Computed values

At the HSE06+D3(BJ) level, (V_O + N) near the interface of monolayer WSe₂ with an overlying amorphous Al₂O₃ film (1.7 Å into the amorphous Al2O3 from interface 1) (remark: one site in one model; one charge is only metastable; this method missed its lab check) shows a +1/0 transition energy above the valence-band top of single-layer WSe₂ of -0.31 eV and a 0/-1 transition energy above the valence-band top of single-layer WSe₂ of -0.25 eV.